First-principles data

The adsorbed product of the step O-H* + InMe3 → O-InMe2* + CH4 on (101)-oriented α-cristobalite SiO₂ with a single-silanol surface concentration of 4.9 × 10¹⁴ cm⁻² (coverage 0.61 per nm²) was studied in r2SCAN on r2SCAN+rVV10 geometries (remark: the product may have lower forms), where its vacuum-level shift upon adsorption (vs. the adsorbate-free surface) equals -0.27 eV.
Within r2SCAN on r2SCAN+rVV10 geometries, reacted Hf(NEtMe)4 (turned into C12H33HfN4 (with H from the slab, on O)) on Si(100)-(2×1), with one OH and one H on each dimer, and every OH on the same side of the row (coverage 0.42 per nm²) (remark: other products may be lower) is found to have a vacuum-level shift upon adsorption (vs. the adsorbate-free surface) of -0.32 eV.
Intact adsorbed HfI4 on amorphous Al2O3 with 7.2 OH per nm² (coverage 0.90 per nm²) was studied in r2SCAN on r2SCAN+rVV10 geometries (remark: one small patch, and a learned potential made the glass; the surface is metastable, as it has a lower form; a bond of the surface opens), where its vacuum-level shift upon adsorption (vs. the adsorbate-free surface) equals 1.74 eV.
The adsorbed product of the step O-AlCl2* + H2O → O-AlCl(OH)* + HCl (earlier: AlCl3 monomer binds at O-H and loses Cl as HCl) on amorphous InGaZnO4 with 6.9 OH per nm² (coverage 0.86 per nm²) was studied in r2SCAN on r2SCAN+rVV10 geometries (remark: one small patch, and a learned potential made the glass; the surface is metastable, as it has a lower form; the product may have lower forms), where its vacuum-level shift upon adsorption (vs. the adsorbate-free surface) equals 1.02 eV.
Within r2SCAN on r2SCAN+rVV10 geometries, intact adsorbed HfCl4 on amorphous Si₃N₄ with NH₂ and NH surface densities of 4.3 and 4.3 nm⁻², respectively (coverage 0.86 per nm²) (remark: one small patch, and a learned potential made the glass; the surface is metastable, as it has a lower form) is found to have a vacuum-level shift upon adsorption (vs. the adsorbate-free surface) of 1.72 eV.